DFT results

DD-PBE0 on HSE06 geometries predicts that Pt on Ga's site in wurtzite GaN [P63mc] (charge -1, spin 1, about C3v symmetry, nucleus: Ga with 4 N at 1.91 to 1.97 Å, 3.18 Å from the atom with the most spin, mean of 6 alike) (remark: the isotropic part lacks core polarization) has an isotropic hyperfine parameter a(⁶⁹Ga) of -11.9 MHz and a ⁶⁹Ga anisotropic hyperfine parameter b (A∥ = a + 2b) of 0.88 MHz.

rev-vdW-DF2//r²SCAN+rVV10 gives a neutral Ca atom on Al's site in adsorbate-free AlN(11-20) (1.07 nm² surface cell) (remark: r2SCAN+rVV10 missed its lab check; includes a rearrangement of the surface) a segregation energy from the fifth atomic layer to the top atomic layer, negative if favourable of -2.97 eV, a segregation energy from the fifth atomic layer to the second atomic layer (negative if favourable) of -0.70 eV, a segregation energy, L5 → L3, negative if favored of -0.27 eV and a segregation energy from the fifth atomic layer to the fourth atomic layer (negative if favourable) of -0.11 eV.

r²SCAN+rVV10 on rev-vdW-DF2 geometries gives an ordered monolayer of the alcohol C10H5F17O (R-OH → RO* + ½ H2, R = 1H,1H,2H,2H-perfluorodecyl) on bare Ir(111) surface (2.24 molecules per square nanometre, with 1 in the computational cell) (remark: not checked against measurements) a work function Φ of the uncoated substrate of 5.64 eV.

r²SCAN+rVV10//rev-vdW-DF2 gives the surface reaction SiH3Cl_ad → SiH3_ad + Cl_ad on Si-terminated NbSi2(10-12) in the presence of 5.2 coadsorbed I per nm² (1.53 nm² surface supercell) (remark: the same calculation in rev-vdW-DF2 missed its lab check on clean surfaces' barriers; the saddle has no imaginary mode on a rigid slab; the surface itself rearranges; the layer rearranges into a higher form than its reference, and a lower one may exist) an activation barrier relative to the adsorbed reactant of 0.32 eV and an E_TS relative to the gas-phase reactant of -0.15 eV.

HSE06-D3(BJ)//r²SCAN+rVV10 predicts that the reaction Sc* + Ga(CH3)3(g) → [1 Ga in Sc's place]* + Sc(CH3)3(g) at a top Sc atom (originally bonded to 5 O) on bare bixbyite-type Sc2O3(111) (surface unit cell of 1.67 nm²) (remark: not checked against measurements) has a calculated reaction energy of the conversion reaction of 5.39 eV.

HSE06 on r²SCAN+rVV10 geometries gives tetragonal Hf0.5Zr0.5O2:Se (P42/nmc), 1.56% anion-site substitution (fully relaxed, single Hf16Zr16O63Se SQS) (remark: not checked against measurements; the tetragonal cell is distorted, and is tetragonal only on average) a highest occupied level relative to that of the polar Pca2_1 phase, aligned at the anions of -0.06 eV and a ΔE_C relative to the polar Pca21 phase (aligned at the anions) of 0.23 eV.

r2SCAN predicts that an O atom (bonded to 2 Ga and 1 Zn; 2.47 Å from the defect) at interstitial H (charge -1; as H on metal; nearest metals Ga at 1.6 Å, Zn at 2.1 Å, Ga at 2.3 Å, Ga at 2.9 Å and Ga at 3.1 Å) in non-crystalline Ga-Zn oxide of metal composition Ga:Zn = 2:1 (remark: not checked against measurements; a learned potential made the glass; usually not the lowest form at this charge; includes a lasting rearrangement of the glass; without the cell's charged background, about 0.2 eV higher per unit of positive charge; with the core hole its sign may differ) has an O 1s BE shift (initial state only) vs. mean O BE of the defect-free film of 0.04 eV and an initial-state chemical shift of the O 1s XPS binding energy from the same atom's defect-free value of -0.08 eV.

one-shot HSE06 on r²SCAN+rVV10 orbitals and geometries gives a free-standing (111) slab of nonpolar orthorhombic (Pbcn) Hf0.5Zr0.5O2 with 2 cation layers (indexed with a = 4.9 Å, b = 5.7 Å, c = 5.2 Å, alternating Hf/Zr layers, no adsorbates) (remark: not checked against measurements; it may have no barrier to the lower form; only metastable; the k-mesh can miss a band edge) an electron affinity E_ea of the termination with the higher vacuum energy, using the bulk conduction band edge of 1.94 eV and an electron affinity from the bulk CBM at the surface with the lower vacuum level of 1.72 eV.